First-principles data

According to GGA-PBEsol, W self-diffusion along the Σ9 (221)[1-10] symmetric tilt grain boundary in bcc W (remark: the same calculation in r2SCAN missed its lab check; may depend on the cell's width) has a formation energy of the W self-interstitial of 0.70 eV.